Simulation summary

a mean-field microkinetic model on optB88-vdW//rev-vdW-DF2 (worse than guessing on published processes) gives thermal Ir ALD (CpIr(COD) + H2) on Ir(111) (doses: 10 Pa for 2 s then 100 Pa for 10 s, with 5 s purges, cod: 1,5-cyclooctadiene) (remark: this model missed its lab check; the model has no sink for the precursor's carbon, so any that stays limits growth; no growth of Ir; that may be false, as this functional puts deposition too far uphill) a net Ir growth per cycle (100 °C) of 0.00 atoms/nm².